Simulation summary

- gaseous SiH2Cl2, name: dichlorosilane (DCS): binary-encounter-Bethe (BEB) theory on G0W0 levels//ωB97X-D3(BJ) (remark: not checked against measurements) total electron-impact ionization cross section at 12 eV 0.00779 Å², total electron-impact ionization cross section at 15 eV 1.12 Å², total electron-impact ionization cross section at 20 eV 3.80 Å², total electron-impact ionization cross section at 30 eV 7.41 Å², total electron-impact ionization cross section at 50 eV 10.1 Å², total electron-impact ionization cross section at 70 eV 10.4 Å²
- defect complex of an oxygen vacancy and an added hydrogen atom near the a-ZrO2/a-SiO2 heterointerface, d_int = 0.3 Å (in a-ZrO2, from interface #1): DFT-HSE06 (remark: one site in one model; its depth differs with its charge) net spin magnetic moment in charge state -1 0.00 μB, nearest-neighbor distance of the H atom, to Zr, charge state -1 1.976 Å, atomic charge of H in the intrinsic atomic orbital basis, charge state -1 -0.28 e
- Pbca HfO2 with 3.12% Sr cation-site substitution, 1.56% compensating O-site vacancies and 3.12% uncompensated O-site vacancies, fully relaxed Hf31SrO61 supercell, one special quasi-random structure: r2SCAN+rVV10 (remark: not checked against measurements) minimum pseudocubic lattice parameter 5.000 Å, middle pseudocubic lattice parameter 5.057 Å, pseudocubic long-axis length 5.234 Å
- Ga2O3 (amorphous), Ga atom (bonded to 4 O; 3.63 Å from the defect) at interstitial H (charge +1; as a hydroxyl; nearest metals Ga at 2.3 Å, Ga at 2.4 Å, Ga at 2.4 Å, Ga at 2.5 Å and Ga at 2.9 Å): DFT-r2SCAN (remark: such values missed their lab check; a learned potential made the glass) ⁷¹Ga NMR quadrupolar coupling parameter C_Q 20.8 MHz, asymmetry parameter η of the electric field gradient tensor 0.84